Calculated properties

Ni3Ga2Sb2 (space group C2/m), (110) surface, 7.3 Å film by DFT-PBE => work function 4.41 eV
NbN (niobium nitride) (space group I4₁md, #109), (110) facet, thickness t = 4.1 Å by DFT-PBEsol => work function 2.95 eV [expt.: NbN (phase not stated): work function = 3.92 eV]
YAl₂Ge₂(11-20) (space group P-3m1, #164), thickness t = 4.2 Å by DFT (LDA) => work function 4.04 eV
hexagonal close-packed lanthanum(10-10), thickness t = 6.3 Å by DFT-r2SCAN => work function 3.02 eV [expt.: La (α, hexagonal, P63/mmc): work function = 3.5 eV]